## Nb₆FeBi₂ [P6̄2m, #189], -1.5% biaxial strain in the (11-20) plane
LDA results
density of states within about 0.2 eV of the Fermi level: 0.783 states/eV per atom